Crystal; System; Method; Remark; Result
β-Si3N4(0001) with 6.0 NH2 and 6.0 NH per nm²; "etch step (*N)SiF3 + SF4(g) → *N(SF3) + SiF4(g) (SF4 breaking the last Si-N back bond; once the site has reacted with 2 HF; the site also has a dative bond), 1.50 nm² cell"; r²SCAN+rVV10; "other bonds change too; the reference surface relaxed to a lower form; the saddle covers only a later part of the step"; "zero-point correction to the activation barrier (from the adsorbed state) -0.01 eV; zero-point correction to the transition-state energy (relative to the separated reactants) 0.00 eV"
hydroxylated α-Al2O3 substrate, (0001) face, bridging OH site density 15.3 nm⁻²; "reaction O-H* + Co(iPr-amd)2 → O-Co(iPr-amd)* + HiPr-amd (first ligand exchange; iPr-amd = N,N'-diisopropylacetamidinato), surface supercell of 1.37 nm²"; r²SCAN+rVV10; crowded by its periodic images; "zero-point correction to the activation barrier (from the adsorbed state) -0.11 eV; zero-point correction to the transition-state energy (relative to the separated reactants) -0.12 eV"
β-Ga2O3(010) slab hydroxylated with 5.8 terminal and 5.8 bridging OH per nm²; reaction O-H* + SiCl4 → O-SiCl3* + HCl (first ligand exchange), simulation cell of area 1.37 nm²; r²SCAN+rVV10; other bonds change too; zero-point correction to the activation barrier (from the adsorbed state) -0.06 eV
pristine α-quartz SiO2(0001) reconstructed to close the surface with siloxane bridges; reaction H2 → H* + H* (dissociative adsorption), simulation cell of area 1.44 nm²; r²SCAN+rVV10; -; "zero-point correction to the activation barrier (from the adsorbed state) 0.21 eV; zero-point correction to the transition-state energy (relative to the separated reactants) 0.23 eV; zero-point correction to the adsorption energy before reaction 0.02 eV"
clean GaP(001)-(2×4) mixed-dimer reconstruction; "reaction Sb(CH3)3(g) → Sb(CH3)2* + CH3* (dissociative adsorption; Sb(CH3)2 goes to the P atom and CH3 to the Ga atom) at the two atoms of one dimer (bare Ga and bare P), simulation cell of area 2.36 nm²"; r²SCAN+rVV10; -; "zero-point correction to the activation barrier (from the adsorbed state) -0.05 eV; zero-point correction to the transition-state energy (relative to the separated reactants) -0.03 eV; zero-point correction to the adsorption energy before reaction 0.02 eV; zero-point correction to the reaction energy (from the separated reactants to the product) 0.01 eV"
α-AlF3(01-12) + 1 AlF3; ligand transfer F* + Zn(acac)2 → acac* + ZnF(acac), which hands acac to the added Al atom (originally bonded to 5 F), cell area 1.92 nm²; r²SCAN+rVV10; the saddle covers only part of the step; "zero-point correction to the activation barrier (from the adsorbed state) -0.02 eV; zero-point correction to the transition-state energy (relative to the separated reactants) -0.02 eV"
bare Re(0001); reaction W(CO)6 → W(CO)5* + CO* (dissociative adsorption), 1.05 nm² cell; r²SCAN+rVV10; the saddle may be that of another motion; "zero-point correction to the activation barrier (from the adsorbed state) 0.02 eV; zero-point correction to the transition-state energy (relative to the separated reactants) -0.09 eV"
hydroxylated monoclinic HfO2(-111) with 2.3 terminal and 2.3 bridging OH/nm²; reaction O-H* + Sb(NMe2)3 → O-Sb(NMe2)2* + HNMe2 (first ligand exchange), surface supercell of 1.31 nm²; r²SCAN+rVV10; -; "zero-point correction to the activation barrier (from the adsorbed state) -0.08 eV; zero-point correction to the transition-state energy (relative to the separated reactants) -0.07 eV; zero-point correction to the adsorption energy before reaction 0.01 eV; zero-point correction to the reaction energy (from the separated reactants to the separated products) 0.00 eV"
H-covered AlN(000-1); reaction GaH(g) + H* → GaH2* (insertion in a surface bond) at a surface N atom, H on three top atoms in four, 1.00 nm² cell; r²SCAN+rVV10; -; "zero-point correction to the activation barrier (from the adsorbed state) -0.15 eV; zero-point correction to the transition-state energy (relative to the separated reactants) -0.09 eV; zero-point correction to the adsorption energy before reaction 0.07 eV; zero-point correction to the reaction energy (from the separated reactants to the product) 0.01 eV"
bare anatase TiO2(101); reaction AlMe3 → AlMe2* + Me* (dissociative adsorption), 1.16 nm² cell; r²SCAN+rVV10; -; "zero-point correction to the activation barrier (from the adsorbed state) -0.03 eV; zero-point correction to the transition-state energy (relative to the separated reactants) 0.03 eV; zero-point correction to the adsorption energy before reaction 0.06 eV; zero-point correction to the reaction energy (from the separated reactants to the product) 0.03 eV"
otherwise adsorbate-free GaN(11-20) surface; "reaction H2(g) + C2H5* → H* + C2H6(g) (exchange with a surface group; the molecule's H atom bonds to the surface group's C atom, and the rest of the molecule stays on the surface) at a surface Ga atom, neighbouring N site occupied by H, cell area 1.14 nm²"; r²SCAN+rVV10; -; zero-point correction to the activation barrier (from the adsorbed state) -0.03 eV
Ge(111) with a full layer of F, one on each top Ge atom; "etch step Br2(g) → Br (on a further Ge) + Br (on the site's own Ge), with the surface's Ge-Ge and Ge-Ge (the named bond) parted (the first reaction of Br2 near the Ge-Ge back bond of (*Ge)2GeF2; once the site has reacted with 1 F2), cell area 1.25 nm²"; r²SCAN+rVV10; an adsorbed atom starts beneath the surface; "zero-point correction to the activation barrier (from the adsorbed state) -0.02 eV; zero-point correction to the transition-state energy (relative to the separated reactants) 0.00 eV; zero-point correction to the adsorption energy before reaction 0.01 eV; zero-point correction to the reaction energy (from the separated reactants to the product) 0.01 eV"